## PtCu3 (Pm-3m)
EAM (force field) results
remark: without LO-TO splitting
highest phonon wavenumber at q = 0 (without LO–TO splitting): 272 cm⁻¹

## VC (P$\bar{6}$m2), (0001) in-plane biaxial strain of +2%, no out-of-plane cell relaxation
r2SCAN results
DOS within ~0.2 eV of E$_F$: 0.353 states/eV per atom
average v$_F$: 3.561 10⁵ m/s
spin polarization around the Fermi energy: 15.13 %
maximum site-projected spin moment: 0.820 μB
total energy per atom referenced to zero strain: 14.34 meV atom⁻¹
mean biaxial stress (tension positive): 11.94 GPa